CoSi₂ (P6/mmm) by revTPSS (remark: doubtful: it includes the strain energy of another functional's geometry) -> energy relative to the I4/mcm structure 686.0 meV/atom
1T-SnSe₂ (P3̄m1) by rSCAN (remark: doubtful: it includes the strain energy of another functional's geometry) -> energy relative to the I4/mcm structure -215.5 meV/atom